formula & symmetry & method & remark & net spin moment [μB per atom] \\
\hline
Ag$_{2}$ZnSnS$_{3}$ & P1 & r2SCAN+rVV10 & - & 0.0 \\
Ba$_{2}$SrNb$_{2}$As$_{4}$ & C2/m & DFT (r2SCAN) & the magnetic order is undecided & 0.0 \\
Cs3FeI5 & Pma2 & r2SCAN+U+rVV10 & the magnetic order is undecided & 0.2 \\
silver orthovanadate & R3c & DFT (r2SCAN) & - & 0.0 \\
arsenolite (As4O6) & Fd-3m & DFT (r2SCAN) & - & 0.0 \\
ZnPtCrO$_{3}$ & P3m1 & r2SCAN+U & the magnetic order is undecided & 0.0 \\
Ti3Rh5 & Pbam & DFT (r2SCAN) & - & 0.0 \\
LaSn$_{3}$Si$_{3}$ & R-3 & DFT (r2SCAN) & - & 0.0 \\
Zr$_{3}$TiMnRuO & F-43m & DFT (r2SCAN) & - & 0.0 \\
boron thiophosphate & I-4 & DFT (r2SCAN) & - & 0.0 \\
PtGaSi2 & R-3m & DFT (r2SCAN) & - & 0.0 \\
Zr$_{3}$NbSe$_{8}$ & R-3m & r2SCAN+rVV10 & - & 0.0 \\
BaSb$_{2}$ & P2$_{1}$/c & DFT (r2SCAN) & - & 0.0 \\
Mn$_{3}$N$_{4}$ & P-3m1 & r2SCAN+rVV10 & the magnetic order is undecided & 0.4 \\
PtGeO$_{3}$ & Pmma & DFT (r2SCAN) & - & 0.0 \\
6H-SiC & P63mc & DFT (r2SCAN) & - & 0.0 \\
YPtTiTe$_{5}$ & P-3m1 & r2SCAN+rVV10 & the magnetic order is undecided & 0.0 \\
Si$_{3}$S$_{4}$ & P6$_{2}$22 & r2SCAN+rVV10 & - & 0.0 \\
CuMgMo$_{2}$N$_{3}$ & Pm & DFT (r2SCAN) & - & 0.0 \\
ScGa$_{2}$N$_{3}$ & Imm2 & DFT (r2SCAN) & - & 0.0 \\
NiAlSb & P4/nmm & r2SCAN+rVV10 & - & 0.0 \\
Fe$_{3}$CoB$_{3}$ & I-4m2 & DFT (r2SCAN) & - & 1.0 \\
Zr$_{3}$Co$_{3}$Ge$_{2}$As & P-62m & DFT (r2SCAN) & - & 0.0 \\
SrPbTc$_{2}$O$_{6}$ & R32 & DFT (r2SCAN) & - & 0.0 \\